Calculated properties

| compound | symmetry | case | theory | remark | result | observed |
|---|---|---|---|---|---|---|
| Ni | Fm-3m | spins ferromagnetic | DFT (PBEsol) | - | a 3.466 angstrom; volumetric mass density 9.361 g cm⁻³; mean NN distance 2.451 angstrom | Ni (Fm-3m): density = 8.902 g/cm³ (99.95% pure); Ni (cubic, Fm-3m): a = 3.52 Å (300 K) |
| rhombohedral TiWCB | No. 160 | on the lattice of TiWCN | DFT (r2SCAN) | - | computed bandgap 0.00 eV | - |
| cubic NiMo2 | No. 225 | - | SevenNet-0 (machine-learned potential) | - | lowest zone-center optical phonon frequency (negative if imaginary) -103.5 cm^-1 | - |
| rhombohedral Si2CGe | No. 160 | - | PET-OMAD-S (machine-learned potential) | - | V/N 15.0 Å³ per atom | - |
| Mg3CdO4 | Pm-3m | on the lattice of Mg3NiO4 | LAK | doubtful | harmonic average of the effective mass of holes over crystal directions 0.585 m₀ | - |
| h-BN | - | +1% uniaxial strain along [1-100] | r2SCAN+rVV10 | doubtful | harmonic average of the effective mass of holes over crystal directions 0.977 m₀ | - |
| cubic ZrPtSi | No. 216 | -1% biaxial strain in the (001) plane | GW (G0W0 from LDA) | - | computed minimum direct energy gap 2.468 eV | - |
| Ni4TiPbO8 | F-43m | - | DFT (PBEsol) | not the ground state | enthalpy of formation -1.22 eV per atom | - |